DFT results

Task: estimate the LDA result for the neutral lanthanum vacancy (V<sub>La</sub>) in monazite lanthanum phosphate (24-atom cell).
Answer: net spin moment of the cell 3 μB and largest spin moment on one atom 0.381 μB